Computed values

[LDA] FeCoPt in P63/mmc: magnetic moment per atom = 1.60 μB per atom
[SCAN+rVV10] Li14Mn2O9 in P-3, +1% biaxial strain parallel to (0001): magnetic moment per atom = 0.40 μB per atom